Task: estimate the hybrid DFT (HSE06) result for an O vacancy next to 2 substitutional N on 2 neighboring O sites, near the interface of amorphous HfO2 on amorphous InGa3Zn2O8 (in the amorphous InGa3Zn2O8, 0.7 Å away from interface 1) (remark: one site in one model; shallow levels aren't counted; involves a charge at which two N have bonded as N2 or its anion; the defect moves or rebonds away from this site; a nearby site is lower; a lower state of another sort isn't counted; includes a wider rearrangement of the stack; a more oxidized form may be more stable).
Answer: stable charge state at the VBM of amorphous InGa3Zn2O8 6 e

Q: What does DFT (r2SCAN) give for N_O defect near the interface between amorphous Al2O3 and the amorphous InGa3Zn2O8 beneath it (a-InGa3Zn2O8 side, 0.2 Å from interface 1, local coordination 1 Al + 1 Ga + 1 Zn) (remark: one site in one model; shallow levels aren't counted; a nearby site is lower; a lower state of another sort isn't counted; includes a wider rearrangement of the stack)?
A: The stable charge state at the VBM of amorphous InGa3Zn2O8 is 4 e and the stable charge state at the CBM of amorphous InGa3Zn2O8 is -1 e.